According to r²SCAN-D4//ωB97X-D3(BJ), the product complex of the gas-phase ligand exchange Ga(CH3)3 + Al(CH3)2Cl → Ga(CH3)2Cl + Al(CH3)3 (singlet) (remark: not checked against measurements) has a ΔH(298 K) relative to separated reactants of -76.9 kJ/mol. According to transition-state theory on r²SCAN+rVV10, HfCl4 adsorbed on a-TiO2 (4.1 OH/nm²) (1.46 nm² periodic slab model) (remark: not checked against measurements; one patch of a glass that a learned potential made) has an Arrhenius activation energy of molecular desorption at 250 °C of 1.99 eV, a log10 of the prefactor of molecular desorption in s⁻¹ at 250 °C of 17.7, a log10 of the rate constant for non-dissociative desorption in s⁻¹ at 150 °C of -6.1, a log10 of the rate constant for non-dissociative desorption in s⁻¹ at 250 °C of -1.5, a log10 of the rate constant for non-dissociative desorption in s⁻¹ at 350 °C of 1.5 and a log10 of the rate constant for non-dissociative desorption in s⁻¹ at 450 °C of 3.7. According to r²SCAN-D4/SMD//B3LYP-D4 with no outer waters and a literature proton hydration energy, the reaction [Pd(NH2OH)(H2O)3]²⁺ ⇌ [Pd(NH2OH)(OH)(H2O)2]⁺ + H⁺ in aqueous solution (ligand, in any protonation state: hydroxylamine) (remark: the same calculation in ωB97M-V/SMD missed its lab check; the method's mean absolute error on like measurements is 4.0 log units) has a pKa (25 °C) of -2.4. According to PBE0-D3(BJ), gaseous [Li(OH)]2 has a Li-O internuclear separation (center-ligand) of 1.766 Å, a partial charge on the central Li from IAO population analysis of 0.88 e, an atoms-in-molecules (AIM) charge of the central Li atom of 0.90 e and an intramolecular distance between the two central atoms of 2.243 Å. According to LAK on r²SCAN geometries, an O atom (bonded to 2 In and 1 Ga at 1.82 to 2.15 Å) in amorphous InGaZnO4 of low density (5.24 g/cm³) (defect-free, quenched sample 5) (remark: such values missed their lab check; a learned potential made the glass) has a nuclear quadrupole coupling constant C_Q of ¹⁷O of 3.69 MHz. According to transition-state theory on optB88-vdW//r²SCAN+rVV10, the reaction Mo(cht)(CO)3 → C10H7MoO3* + H* (by C-H scission; Mo(cht)(CO)3 = tricarbonyl(cycloheptatriene)molybdenum) at a full inhibitor layer of (dimethylamino)trimethylsilane (bound by SiMe3(NMe2) → SiC5H14N* + ½ H2; 2.0 per nm²), less one molecule per cell, on bare W(110) (1.48 nm² cell, gas at 10 Pa) (remark: not checked against measurements; an unconfirmed saddle; other bonds change too; with estimated vibrations) has an Arrhenius activation energy referenced to the adsorbed state at 250 °C of 0.87 eV, a base-10 logarithm of the unimolecular rate constant from the adsorbed state in s⁻¹ at 250 °C of 4.7, a log10 k_r (reverse reaction, k_r in s⁻¹) at 250 °C of 4.8 and a base-10 logarithm of the reactive sticking coefficient, 250 °C of 0.0. At the r²SCAN+rVV10 level, the etch step *Hf + *OH + HCl(g) → *Hf-Cl + H2O(g) (HCl turning OH into H2O) on hydroxylated m-HfO2 (001) surface, bridging OH density 7.6 nm⁻² (in-plane supercell area: 1.06 nm2) shows a zero-point energy correction to the pre-reaction adsorption energy of 0.05 eV and a zero-point energy correction to the reaction energy, from separated reactants to separated products of 0.05 eV. At the transition-state theory on r²SCAN+rVV10 level, one adsorbed Cu atom on an Al(110) substrate (remark: this method missed its lab check on barriers; the adatom is metastable, as it's lower once it enters or rearranges the surface) shows an adatom hop rate per path along the second-easiest diffusion direction at 25 °C of 1.2e-10 s⁻¹, an adatom hop rate per path along the second-easiest diffusion direction at 100 °C of 4.1e-06 s⁻¹, an adatom hop rate per path along the second-easiest diffusion direction at 250 °C of 0.61 s⁻¹ and an adatom hop rate per path along the second-easiest diffusion direction at 400 °C of 450 s⁻¹. According to r²SCAN+rVV10, the etch step Cl2(g) → Cl (held as an anion, near the surface but with no covalent bond to it) + Cl (on the site's own Si and its neighbour Si), with the surface's Si-Si parted (the first reaction of Cl2 near the Si-Si back bond of (*Si)2(*SiCl)SiCl) on Si(100)-(2×1) surface with every surface dimer terminated by one Cl per atom (in-plane supercell area: 1.18 nm2) (remark: not checked against measurements) has an adsorption energy before reaction (negative if bound) of -0.18 eV and an energy of reaction, separated reactants to product of -0.27 eV. According to PBE0-D3(BJ), the gas-phase reaction Mn(dmamp)2 → Mn(dmamp) + dmamp (dmamp: 1-dimethylamino-2-methyl-2-propoxo) (remark: not checked against measurements; the functionals disagree widely) has a bond-breaking enthalpy at 298 K of 403.1 kJ/mol and a reaction entropy at 298 K and 1 bar of 225 J/(mol K). According to PBE0-D3(BJ)/SMD//B3LYP-D4, the aqueous cleavage of the Si-N bond of Si(OH)3-NHSiH3 (a cluster model of silicon nitride) by water (3 further explicit waters, in pure water, associative path) (remark: this method missed its lab check; the change with temperature is unreliable; ωB97M-V's Si-N barriers are far below those from measured etch rates) has a log10 of the pseudo-first-order Eyring rate constant per bond in s⁻¹ at 80 °C in pure water of -1.0 and a log10 of the pseudo-first-order Eyring rate constant per bond in s⁻¹ at 160 °C in pure water of -0.2. At the PBEsol ΔSCF on r²SCAN+rVV10 geometries level, a Hf atom (bonded to 4 Cl, and to 2 F of the surface) of intact adsorbed HfCl4 on AlN(10-10), with one F on each top Al and one H on each top N (surface coverage 1.08 nm⁻²) (remark: its lab check passed, but had no case like this; its calibration, in a metal, may not carry over; less sure for a transition metal in a compound) shows a Hf 4f7/2 core ionization energy (relative to the vacuum level of the surface with no adsorbate, calibrated using one experimental peak) of 22.66 eV.